{"formula": "InGaScAlO6", "sg": "R3", "xc": "r²SCAN+rVV10", "remark": "doubtful: it includes the strain energy of another functional's geometry", "energy of mixing ΔE_mix (reference states: InGaAl2O6 and InGaSc2O6, both in space group R3) [meV/atom]": 24.55}